Calculated properties

Calculations on a (001) film of Pb2RuBiO6 (about 8 Å thick (on the ordered crystal's own axes)) with HSE06 (remark: not the ground state) yield a largest on-site spin moment of 1.579 μ_B.

Calculations on a neutral vacancy on the Pd sublattice (V$_{Pd}$) (next to 12 Pd) in cubic Ru-Pd compound RuPd$_{7}$ (space group Fm$\bar{3}$m) (supercell of 32 atoms, under ruthenium-rich conditions) with MACE-MPA-0 (machine-learned potential) yield a ΔE$_{f}$ of 1.17 eV.

Calculations on a neutral N vacancy in In4NPAs2 (space group P-42m) (32-atom cell) with PBEsol yield a mean density of states in a window of roughly ±0.4 eV centred on E$_{F}$ of 0.156 states/eV per atom.

With BLYP, we obtain for the tetragonal Hf-V-Pt compound Hf$_{2}$VPt (110) surface (space group P4/mmm) (9.2 Å thick) a calculated band gap E$_{g}$ of 0.00 eV.